r2SCAN gives LaAuPb [P63/mmc] a formation energy of -0.78 eV per atom.